crystal & space group & case & theory & lowest optical phonon at the zone centre (negative if imaginary) [cm⁻¹] \\
\hline
SnBr2 & C2/m & at 6 GPa & rVV10 & 39.28 \\